Calculated properties

1. hexagonal BaAg4Zn [P-6m2, no. 187]: optB86b-vdW calculated band gap 0.0 eV
2. tetragonal Y2Ni4GaGe3 [P-4m2, no. 115]: hybrid DFT (HSE06) calculated band gap 0.0 eV
3. AuSn4, (010)-oriented film, approx. thickness 12 Å, Ge instead of the outermost Sn: DFT (LDA) calculated band gap 0.0 eV
4. monoclinic La6Co2N [C2/m, no. 12]: PBEsol+DMFT calculated band gap 0.0 eV
5. orthorhombic LaPtGe2(001) surface [Cmcm, no. 63], 8.8 Å slab: SG4 calculated band gap 0.0 eV
6. tetragonal LaScP [I4/mmm, no. 139]: r2SCAN+SOC calculated band gap 0.0 eV
7. monoclinic Sr3Ga2As4 [C2/c, no. 15]: hybrid DFT (HSE06) calculated band gap 1.4 eV
8. trigonal La3Bi2S(11-20) surface [P-3m1, no. 164], 8.9 Å slab: HISS calculated band gap 0.0 eV
9. orthorhombic VSe5 [Cmcm, no. 63]: HSE12s calculated band gap 0.0 eV
10. trigonal BaIrSbO6(11-20) surface [P312, no. 149], 8.0 Å slab: GAM (remark: doubtful: the gap is so narrow that the bands may be crossed or inverted) calculated band gap 0.1 eV
11. rhombohedral Ir2Pd3(10-11) surface [R-3m, no. 166], 4.7 Å slab: hybrid DFT (HSE06) calculated band gap 0.0 eV
12. Ti2MoAu [P4/mmm]: WC calculated band gap 0.0 eV
13. rhombohedral Cs2K2HgSb2(11-20) surface [R-3m, no. 166], 15.2 Å slab: hybrid DFT (HSE06) calculated band gap 1.0 eV
14. hexagonal HfPtGe(10-10) surface [P-62m, no. 189], 17.4 Å slab: HISS calculated band gap 0.0 eV
15. HfMoGe [Pnma]: DFT (PBEsol) calculated band gap 0.0 eV
16. tetragonal Ti3TaRu2(110) surface [P4/mmm, no. 123], 8.6 Å slab: r2SCAN+SOC calculated band gap 0.0 eV
17. orthorhombic Hf4Bi3Sb5 [Fmm2, no. 42]: HSE12s+SOC calculated band gap 0.0 eV
18. tetragonal FeCo5Ga4 [P4/mmm, no. 123]: DFT (r2SCAN) (remark: doubtful) calculated band gap 0.0 eV
19. PdPt5Ge3 [Amm2]: r2SCAN+SOC calculated band gap 0.0 eV
20. orthorhombic HfZrAs2S2(100) surface [Imm2, no. 44], 5.3 Å slab: hybrid DFT (HSE06) calculated band gap 0.0 eV
21. tetragonal SrAgTeF [P4/nmm, no. 129]: GW (G₀W₀@r2SCAN) calculated band gap 2.5 eV
22. Zr2InAl [I-4m2]: HSE12s calculated band gap 0.0 eV
23. triclinic Sr3Mg3Sn2O [P1, no. 1]: MS-PBEl calculated band gap 0.0 eV
24. monoclinic In2Cu2Sn(001) surface [C2/c, no. 15], 5.7 Å slab: hybrid DFT (HSE06) calculated band gap 0.0 eV
25. orthorhombic CaH2F4(010) surface [Fddd, no. 70], 12.6 Å slab: DFT (PBEsol) calculated band gap 7.2 eV
26. orthorhombic ScAlInTe4 [Imma, no. 74]: BLYP calculated band gap 0.0 eV
27. tetragonal MnFe3Ni [I4mm, no. 107]: hybrid DFT (HSE06) calculated band gap 0.0 eV
28. rhombohedral Ru2PtNiAl4(11-20) surface [R-3m, no. 166], 10.5 Å slab: hybrid DFT (HSE06) calculated band gap 0.0 eV
29. monoclinic TiCoNi4Al4(010) surface [Cm, no. 8], 4.1 Å slab: HISS calculated band gap 0.0 eV
30. Au3Ag3In2 [Pmmm]: HISS calculated band gap 0.0 eV
31. UWO4F4, isolated sheet: HISS calculated band gap 3.0 eV
32. tetragonal CaTiO3 [I4/mcm]: evGW0@r2SCAN calculated band gap 4.3 eV; vs observed: CaTiO3 (Pnma): band gap 3.62 eV